Formula & Symmetry & Theory & Static permittivity \\
\hline
CsInO2 & R-3m & r2SCAN+D4 & 13 \\
Li$_2$CaI$_4$ & #65 & DFT-PBEsol & 14 \\